Simulation summary

## tetragonal Cd2SiO4 (space group I4/mmm, no. 139)
DFT (LDA) results
volume: 10.2 Å³ per atom